Computed values

Compound; System; Functional; Ground-state 2S + 1 value
gaseous Ir(NH2)3⁻; anion of: triamidoiridium; ωB97M-V//ωB97X-D3(BJ); 2
gaseous Ru(CO)3; name: tricarbonylruthenium; ωB97M-V//ωB97X-D3(BJ); 1
gaseous CoCl⁺; cation of: cobalt monochloride; ωB97M-V//ωB97X-D3(BJ); 4
gaseous Te(OH)⁻; anion of: hydroxotellurium; ωB97M-V//ωB97X-D3(BJ); 1